BaBiAsO6 (P312) was studied in GGA-PBEsol, where its C33 equals 107.1 GPa, its C44 equals 33.65 GPa, its polycrystalline Poisson's ratio ν (Hill average) equals 0.316, its aggregate compressional wave velocity V_P equals 4.802 km s⁻¹, its isotropic aggregate V_S equals 2.489 km s⁻¹ and its elastic-constant Debye temperature T_D equals 333.0 K. BaCd3Sn2O8 (Pm) was studied in GGA-PBEsol, where its isotropic aggregate V_S equals 2.055 km s⁻¹ and its elastic-constant Debye temperature T_D equals 289.8 K. Sr2ZnGa3Al4 (P-4m2) was studied in GGA-PBEsol, where its lowest optical-branch frequency at the BZ center (negative for an imaginary mode) equals 46.84 cm⁻¹, its ab-plane electron-phonon resistivity at 300 K equals 16.26 μΩ cm, its c-axis resistivity due to electron-phonon scattering at 300 K equals 112.9 μΩ cm, its electron-phonon coupling constant λ equals 0.330 and its electron mean free path at 300 K equals 10.58 nm. Pd2Tl3 (P-3m1) was studied in HSE, where its D(E) averaged from about 0.2 eV below to about 0.2 eV above E_F equals 0.243 states/eV per atom, its G_Hill equals 22.35 GPa, its polycrystalline Young's modulus (Hill) equals 60.57 GPa, its C11 equals 91.60 GPa, its C12 equals 52.42 GPa and its C13 equals 52.90 GPa. Within r2SCAN+rVV10, HfZrS2Se2 (P1) is found to have a mean atomic volume of 24.0 Å3/atom. Within PET-OMAD-S (machine-learned potential), ordered CoSn1.5Si0.5 (Pn-3m) is found to have a G_Hill of 45.89 GPa, a polycrystalline Young's modulus (Hill) of 121.6 GPa, a largest normal-mode wavenumber at the simulation cell's Brillouin-zone center of 252.5 cm⁻¹, a polycrystalline Poisson's ratio ν (Hill average) of 0.325, an aggregate compressional wave velocity V_P of 4.710 km s⁻¹ and an isotropic aggregate V_S of 2.399 km s⁻¹. Within BEEF-vdW, Li4Sr3SnGeN6 (Cm) is found to have a mean atomic volume of 14.1 Å3/atom. ScAuGaAl4 (P4/mmm) was studied in HSE, where its bulk modulus equals 91 GPa. BaSrCrTaO6 (F-43m) (at 4 GPa) was studied in r²SCAN (remark: not the ground state), where its mean atomic volume equals 12.4 Å3/atom. MnZnS2 (P-4m2) was studied in MGGAC, where its average electron effective mass equals 0.31 m_0. Ti4TaV3C4 (R3m) was studied in r2SCAN+SOC, where its D(E) averaged from about 0.4 eV below to about 0.4 eV above E_F equals 0.747 states/eV per atom. Within LDA, VW2TiSi8 (P4/mmm) is found to have an E_f of -0.48 eV per atom. CaRhNi (Imma) was studied in r²SCAN, where its electron-phonon coupling constant λ equals 0.248 and its electron mean free path at 300 K equals 7.950 nm. boron monosulfide (Fmm2) was studied in optB86b-vdW, where its computed smallest direct gap equals 3.175 eV. Ga6Si5 (R-3c) (in the unit cell of Al6Si5) was studied in GGA-PBEsol, where its computed band-gap energy equals 0.19 eV. Pb2CdSnTe4 (P4mm) (biaxially strained by -2.4% in the (110) plane, cell otherwise fixed) was studied in GGA-PBEsol (remark: without LO-TO splitting), where its top zone-centre optical mode equals 135 cm⁻¹. Within GGA-PBEsol, Cd3MgSeTe3 (Pmm2) is found to have a lowest optical-branch frequency at the BZ center (negative for an imaginary mode) of 32.59 cm⁻¹. Within PET-MAD-S 1.6 (machine-learned potential), InSeS (P21/c) is found to have a mean atomic volume of 26.3 Å3/atom. AlBNP (Pmc21) was studied in PBE0, where its computed smallest direct gap equals 2.646 eV. A15 trichromium silicide ((001) in-plane biaxial strain of -1.2%) was studied in r²SCAN, where its D(E) averaged from about 0.2 eV below to about 0.2 eV above E_F equals 0.636 states/eV per atom, its total energy per atom referenced to zero strain equals 6.208 meV/atom and its average in-plane normal stress (+ tensile, − compressive) equals -7.572 GPa. BaIn2Te2Se2 (C2) was studied in r²SCAN, where its E_f equals -1.09 eV per atom. Within r²SCAN, TiRu2RhAl2 (Cmmm) (-1.2% uniaxial strain along [010]) is found to have a D(E) averaged from about 0.2 eV below to about 0.2 eV above E_F of 0.355 states/eV per atom, a total energy per atom referenced to zero strain of 1.875 meV/atom and a σ (uniaxial, tension positive) of -3.541 GPa. SnGe2SiO8 (P-4) was studied in rVV10, where its computed band-gap energy equals 3.21 eV. Hf2TiSe3S3 (P1) was studied in rVV10 (remark: doubtful: the gap is so narrow that the bands may be inverted), where its average electron effective mass equals 0.60 m_0. Ba5In (P4/mmm) ((100) in-plane biaxial strain of +1.2%) was studied in HSE12, where its mean atomic volume equals 59.9 Å3/atom. Within HSE, Cs4Cd2SeS3 (Cm) is found to have a computed band-gap energy of 3.14 eV. Y2O2BrI (P4mm) (shear strain of +2.25% between the [110] and [001] directions) was studied in r2SCAN+D3(BJ), where its total energy per atom referenced to zero strain equals 0.478 meV/atom and its shear stress component equals 0.311 GPa. Sr2LiO2Br (R-3m) was studied in SevenNet-l3i5 (machine-learned potential) (remark: without LO-TO splitting), where its top zone-centre optical mode equals 825 cm⁻¹. CoNi3Ga4Ge4 (I-42m) (under uniaxial strain of -2.4% in the [110] direction) was studied in PET-OMat-S (machine-learned potential), where its lowest optical-branch frequency at the BZ center (negative for an imaginary mode) equals 80.27 cm⁻¹. Y2Si2Se7 (C2/m) was studied in SevenNet-l3i5 (machine-learned potential), where its G_Hill equals 15.92 GPa, its polycrystalline Young's modulus (Hill) equals 42.03 GPa, its polycrystalline Poisson's ratio ν (Hill average) equals 0.320, its aggregate compressional wave velocity V_P equals 3.846 km s⁻¹, its isotropic aggregate V_S equals 1.979 km s⁻¹ and its elastic-constant Debye temperature T_D equals 214.2 K. Within GGA-PBEsol, Co3AlNi2 (P3m1) is found to have a magnetization M of 0.81 μB/atom. Within SevenNet-l3i5 (machine-learned potential), KRb2F3 (I4/mmm) is found to have an E_f of -2.47 eV per atom.